Calculated properties

gas-phase dissociative ionization e⁻ + TaCl4(Me-amd) → TaCl3(Me-amd)⁺ + Cl + 2 e⁻, Me-amd: N,N'-dimethylacetamidinato by ωB97M-V//ωB97X-D3(BJ) (remark: not checked against measurements) => thermochemical threshold at 0 K 9.86 eV
gas-phase dissociative ionization e⁻ + Y(OH)(OEt)2 → Y(OEt)2 + OH⁺ + 2 e⁻ by ωB97M-V//ωB97X-D3(BJ) (remark: not checked against measurements) => thermochemical threshold at 0 K 18.29 eV
gas-phase dissociative ionization e⁻ + CoCp(CO)(NCMe) → Co(CO)(NCMe) + Cp⁺ + 2 e⁻, NCMe: acetonitrile by r2SCAN-D4//ωB97X-D3(BJ) (remark: not checked against measurements; a ground state's spin is unsure) => thermochemical threshold at 0 K 11.14 eV
gas-phase dissociative electron attachment e⁻ + MgCp(vinyl) → MgCp⁻ + C2H3 by ωB97M-V//ωB97X-D3(BJ) (remark: not checked against measurements) => thermochemical threshold at 0 K 2.15 eV
gas-phase ion-pair formation e⁻ + Te(tBu)Cl → Te(tBu)⁺ + Cl⁻ + e⁻ by r2SCAN-D4//ωB97X-D3(BJ) (remark: not checked against measurements) => thermochemical threshold at 0 K 7.04 eV
W(CO)2(NH3)⁻ formation from gaseous W(CO)3(NH3) by electron-induced dipolar dissociation with loss of CO⁺ by CCSD(T)//ωB97X-D3(BJ) (remark: not checked against measurements) => thermochemical threshold at 0 K 15.87 eV
gas-phase dissociative electron attachment e⁻ + Sb(SMe)3 → Sb(SMe)2⁻ + SMe by r2SCAN-D4//ωB97X-D3(BJ) (remark: not checked against measurements) => thermochemical threshold at 0 K 0.64 eV
gas-phase ion-pair formation e⁻ + GaH(NMe2)2 → GaH(NMe2)⁻ + NMe2⁺ (rearranged) + e⁻ by r2SCAN-D4//ωB97X-D3(BJ) (remark: not checked against measurements) => thermochemical threshold at 0 K 7.66 eV
gas-phase dissociative ionization e⁻ + SiBr(NMe2)2 → SiBr(NMe2)⁺ + NMe2 + 2 e⁻ by CCSD(T)//ωB97X-D3(BJ) (remark: not checked against measurements) => thermochemical threshold at 0 K 10.45 eV
the gas-phase dissociative ionization e⁻ + HfF4(PH3) → HfF3(PH3) + F⁺ + 2 e⁻ by CCSD(T)//ωB97X-D3(BJ) (remark: not checked against measurements) => thermochemical threshold at 0 K 24.37 eV
gas-phase dissociative ionization e⁻ + GaH(NMe2)2 → GaH(NMe2) + NMe2⁺ (rearranged) + 2 e⁻ by ωB97M-V//ωB97X-D3(BJ) (remark: not checked against measurements) => thermochemical threshold at 0 K 8.94 eV
electron-attachment-induced ligand dissociation of gaseous AlBr3(thf) into AlBr3⁻ and THF, thf: tetrahydrofuran by CCSD(T)//ωB97X-D3(BJ) (remark: not checked against measurements) => thermochemical threshold at 0 K 0.07 eV
gas-phase dissociative ionization e⁻ + NbCl5(SMe2) → NbCl5 + Me2S⁺ + 2 e⁻ by B2GP-PLYP-D3(BJ)//ωB97X-D3(BJ) (remark: not checked against measurements) => thermochemical threshold at 0 K 9.51 eV
gas-phase dissociative electron attachment e⁻ + MgCpPh → MgPh + Cp⁻ by ωB97M-V//ωB97X-D3(BJ) (remark: not checked against measurements) => thermochemical threshold at 0 K 1.87 eV
gas-phase dissociative ionization e⁻ + Fe(acac)3 → Fe(acac)2⁺ + acac + 2 e⁻, acac: acetylacetonato by r2SCAN-D4//ωB97X-D3(BJ) (remark: not checked against measurements) => thermochemical threshold at 0 K 8.82 eV
gas-phase ion-pair formation e⁻ + GeMe3(NCO) → GeMe2(NCO)⁺ + CH3⁻ + e⁻ by CCSD(T)//ωB97X-D3(BJ) (remark: not checked against measurements) => thermochemical threshold at 0 K 10.27 eV